DFT results

With rev-vdW-DF2, we obtain for CrMo$_2$O$_8$ [P$\bar{3}$m1, no. 164] a R at 589 nm of 20.89 %, an index of refraction at 589 nm of 2.580, a 589 nm extinction coefficient of 0.479, an index of refraction at 193 nm of 1.761 and a 193 nm extinction coefficient of 1.247.